W4O7 in Fd-3m, temperature: 300 by r2SCAN+U -> Γ_4ph/Γ_total of heat-carrying phonons (r²SCAN+U, T = 300 K) 9 %, phonon mean free path at 50% cumulative lattice thermal conductivity at 300 K (BTE, r2SCAN+U) 148.4 nm
VCa3O4 in I4/mmm, temperature: 300 by r2SCAN+U -> Γ_4ph/Γ_total of heat-carrying phonons (r²SCAN+U, T = 300 K) 12 %, phonon mean free path at 50% cumulative lattice thermal conductivity at 300 K (BTE, r2SCAN+U) 174.9 nm
VYbCa3O5 in Cm, temperature: 300 by r2SCAN+U -> Γ_4ph/Γ_total of heat-carrying phonons (r²SCAN+U, T = 300 K) 6 %, phonon mean free path at 50% cumulative lattice thermal conductivity at 300 K (BTE, r2SCAN+U) 196.3 nm